According to rev-vdW-DF2, adsorbed SiI on Si-terminated Mo3Si(110) has a net atoms-in-molecules (AIM) charge of the adsorbate of -0.21 e, an adsorption-induced work function change at a coverage of one adsorbate per 1.35 nm² of 0.15 eV and a wavenumber of the stiffest harmonic adsorbate mode of 453 1/cm.

At the HSE06 level, Cl occupying the oxygen site in a-Ga2O3 (Fermi level at E_c, μ referenced to ½E[Cl2] and ½E[O2]) (remark: a learned potential made the glass; not checked against measurements) shows a standard deviation of the defect formation energy across sites (q = +1) of 0.51 eV and a standard deviation of the defect formation energy across sites (q = -1) of 0.62 eV.

At the scalar-relativistic r²SCAN level, a two-atom system of uncharged Ca and Mo in free space (head-on approach along the lowest potential curve found, at the stated c.m. energy) (remark: not checked against measurements) shows a minimum interatomic separation R_min in a collision at 1000 eV of 0.571 Å and a minimum interatomic separation R_min in a collision at 3000 eV of 0.3907 Å.

At the PBEsol level, the tetragonal (P42/nmc) phase of ZrO2 doped with Al on 12.5% of cation sites, with 3.12% of the O sites vacant for charge compensation (fully relaxed, single Zr28Al4O62 SQS) (remark: not checked against measurements; the tetragonal cell is distorted, and is tetragonal only on average) shows a mean high-frequency relative permittivity of 5.26.

According to r²SCAN+rVV10, GaEt3 adsorbed on Si0.5Ge0.5(100)-(2×1), with one H on each dimer atom (intact molecule, surface coverage 0.82 nm^-2) (remark: one random arrangement of the alloy) has a net QTAIM charge of the adsorbate of -0.06 e and a vacuum-level change caused by the adsorbate of 0.10 eV.

At the r²SCAN+rVV10 level, AlMe3 adsorbed on bare TiC(100) (intact molecule, surface coverage 0.82 nm^-2) (remark: this method missed its lab check; counts from the monomer, though the vapour can be largely dimers) shows an E_ads (negative for stable adsorption) of -1.92 eV.

At the HSE06 on r²SCAN geometries level, an O atom (bonded to 2 In, 1 Ga and 1 Zn at 1.84 to 2.44 Å) in amorphous 5:1:3 indium-gallium-zinc oxide (quenched sample no. 2, free of defects) (remark: such values missed their lab check; a learned potential made the glass) shows a C_Q (e²qQ/h) of ¹⁷O of -4.17 MHz.

At the transition-state theory on rev-vdW-DF2//r²SCAN+rVV10 level, SiH3(NSi2H6) adsorbed on clean Cu(111) surface (simulation cell cross-section 0.88 nm²) (remark: this method missed its lab check on desorption) shows a k_B T² d ln k_des/dT for molecular desorption at 250 °C of 0.64 eV, a log10 of the rate coefficient for molecular desorption in s⁻¹ at 150 °C of 11.5 and a log10 of the rate coefficient for molecular desorption in s⁻¹ at 250 °C of 13.0.